DFT results

formula, symmetry, system, method, remark, result
Zr2Zn3(001) surface, "Cmcm, #63", 8.4 Å film, vdW-DF3-opt2, -, work function 4.34 eV
Cd6S4SeTe, P3m1, "neutral Cd vacancy (site 4 of 6), 36-atom cell, from the pure elements", SevenNet-l3i5+D3(BJ) (machine-learned potential), -, formation energy E_f 2.63 eV
perite (PbBiO2Cl), -, "(110) slab, 15.3 Å film", OFR2, -, valence band maximum below the vacuum level 5.35 eV
scandium monogermanide, "Pnma, #62", -, WC, -, computed E_gap 0.00 eV
Sc3Au2Cu(101) surface, "P4/mmm, #123", 6.3 Å film, hybrid DFT (HSE06), doubtful: it includes the strain energy of another functional's geometry, surface energy 1.54 J m-2
AuAsO4, C2/c, -, hybrid DFT (HSE06), doubtful, average electron effective mass 1.98 m_0
Hf2ZrNbN4, Pmm2, "neutral Hf vacancy (site 1 of 2), 32-atom cell", DFT (r2SCAN), -, mean outward NN displacement Δr around the defect 0.054 Å; largest displacement magnitude among host-lattice atoms 0.125 Å
Sc2InAl3N6, "Pmm2, #25", -, hybrid DFT (HSE06), -, computed largest spacing between adjacent energy levels near the Fermi level 2.477 eV; computed energy gap between occupied and unoccupied states 2.477 eV
Cd5Hg3Se6Te2, "P1, #1", "point defect V(Te)× (next to 2 Cd and 2 Hg), 32-atom cell, from the pure elements", r²SCAN+SOC, doubtful: it includes the strain energy of another functional's geometry, formation energy E_f 1.89 eV
rhombohedral bismuth, -, "point defect Be(Bi), 1 in 32", MACE-MPA-0 (machine-learned potential), -, ΔE_sub 1.61 eV
Sc3Pd12Sb, "P4/mmm, #123", "point defect Pd(Sc)× (site 2 of 2), 32-atom cell", DFT (r2SCAN), -, density of states N(E) averaged over approximately EF ± 0.4 eV 0.616 states/eV per atom
Y5ZrN6, "C2/m, #12", "point defect C(N) (site 1 of 2), 1 in 18", optPBE-vdW, -, ΔE_sub 2.73 eV
hafnium disulfide, "R-3m, #166", "ultrathin sheet, 3 layers", DFT (LDA), -, average electron effective mass 0.37 m_0
RuCo2Ni2Al5(010) surface, "Amm2, #38", 4.0 Å film, hybrid DFT (HSE06), -, net spin moment 0.51 μB/atom
NiAl2O4, I41/amd, "V substituting for Al, 1 in 8", HISS, -, total magnetic moment per cell 10 Bohr magnetons; largest atomic spin magnetic moment 1.764 Bohr magnetons
Ca3Sn, "P6_3/mmc, #194", -, DFT (PBEsol), -, volume 30.1 Å³ per atom
CaAg2GeS4(100) surface, "I222, #23", 16.9 Å film, DFT (r2SCAN), -, mean nearest-neighbour distance 2.395 Å; slab thickness between the outermost nuclei 16.40 Å; smallest interatomic separation 2.214 Å
Sb2S2Te, "R3m, #160", "ultrathin sheet, 3 layers", rVV10, -, cleavage energy Ecl 0.53 J m-2
AgIn2Te3I(010) surface, "Cm, #8", 11.1 Å film, sX-LDA, -, E_vac − E_CBM 4.52 eV
ScBi2SbSe6, "Cm, #8", "ultrathin sheet, 1 layer", HISS, -, computed E_gap 1.53 eV
CuCdHgAlSe4, I-4, -, MACE-MPA-0 (machine-learned potential), -, θD^el 196.9 K
potassium tribromide(010) surface, "P-1, #2", 12.3 Å film, DFT (LDA), -, computed E_gap 1.14 eV
Cs4PtO4(010) surface, "C2/m, #12", 9.9 Å film, DFT (PBEsol), -, work function 3.44 eV
Hf2NbS3Te3, "P3m1, #156", "point defect Ta(Nb), 1 in 4", optB86b-vdW, -, density of states N(E) averaged over approximately EF ± 0.4 eV 0.437 states/eV per atom
Ca5Au2Sn, "Fmmm, #69", "point defect Sn(Ca)× (site 1 of 3), 32-atom cell", r²SCAN+SOC, -, density of states N(E) averaged over approximately EF ± 0.4 eV 0.584 states/eV per atom
FePd3, "C2/m, #12", "point defect Cd(Pd) (site 3 of 3), 1 in 24", DFT (PBEsol), doubtful: it relaxed to a cell whose proportions differ from the given one's by over 8%, ΔE_sub -0.15 eV
Sr2IrGe, Amm2, "neutral Ir interstitial, 32-atom cell", DFT (PBEsol), -, density of states N(E) averaged over approximately EF ± 0.4 eV 0.605 states/eV per atom
YbH2O2Cl, P21/m, "(010) surface, 5.3 Å film", SOGGA, 4f levels left out, E_vac − E_CBM 2.83 eV
HfCrN(100) surface, "P4/nmm, #129", 4.6 Å film, PBEsol+SOC, doubtful, work function 3.95 eV
Pd4CuSn, "C2/m, #12", "point defect V(Pd)× (next to 2 Cu, 7 Pd and 3 Sn), 36-atom cell", hybrid DFT (HSE06), -, density of states N(E) averaged over approximately EF ± 0.4 eV 0.302 states/eV per atom
TiIrO4, Pmn21, "neutral Ir-on-Ti antisite, 48-atom cell", r²SCAN+SOC, -, density of states N(E) averaged over approximately EF ± 0.4 eV 0.304 states/eV per atom
TaH2, -, "(111) film, about 10 Å thick, with N for the outermost H", HSE12, "doubtful: the average over energy may be far from the value at the Fermi level itself, and can even change the other way", density of states N(E) averaged over approximately EF ± 0.2 eV 0.327 states/eV per atom